PBEsol predicts that shandite Co3Sn2Se2 has a mean density of states in a window of roughly ±0.4 eV centred on E_F of 0.645 states/eV per atom, a near-E_F spin polarization of 7.92 % and a maximum spin magnetic moment on a single atom of 0.290 μB.
HSE06 gives Ta substituting for Ti in C40 TiSi2 in P6222 (16.7% Ta) a mean density of states in a window of roughly ±0.4 eV centred on E_F of 0.277 states/eV per atom.